First-principles data

formula, system, functional, remark, "segregation energy at the most stable site, relative to the most stable site in bulk Ru (negative = bound) [eV]"
C at the interface of a Σ7 (0001) twist bicrystal of hcp Ru, 0.75 solute atoms per nm², r2SCAN meta-GGA, this method missed its lab check, -1.36